Simulation summary

Au2C3SeS2 in P-1, no. 2
functional: hybrid DFT (HSE06)
remark: doubtful: it includes the strain energy of another functional's geometry
energy of mixing from Au2C3S3 and Au2C3Se3 in the P-1 structure: 1.071 meV/atom